First-principles data

Q: What does r2SCAN+rVV10 give for tetrakis(dimethylamido)zirconium adsorbed on a full inhibitor layer of butanethiol (bound by BuSH → C4H9S* + ½ H2; 6.1 per nm²), less one molecule per cell, on clean W(110) (1.48 nm² cell) (remark: the reference layer relaxed to a lower form)?
A: The minimum interatomic distance between N of the adsorbed molecule and H of the inhibitor layer is 2.57 Å, the vertical position of the precursor's Zr atom relative to the topmost non-hydrogen atom of the unperturbed layer, positive above is 2.9 Å and the net Bader charge of the adsorbed molecule is 0.02 e.

Q: What does r2SCAN+rVV10 give for tetrakis(dimethylamido)hafnium adsorbed on a full inhibitor layer of octylphosphonic acid (bound by OctPO3H2 + OH* → PC8H18O3* + H2O; 4.1 per nm²), less one molecule per cell, on amorphous SiO2 with 4.1 OH per nm² (1.45 nm² cell) (remark: one patch of a glass that a learned potential made; the reference layer relaxed to a lower form; the slab has a lower form)?
A: The minimum interatomic distance between N of the adsorbed molecule and H of the inhibitor layer is 2.53 Å, the vertical position of the precursor's Hf atom relative to the topmost non-hydrogen atom of the unperturbed layer, positive above is 1.2 Å and the net Bader charge of the adsorbed molecule is 0.02 e.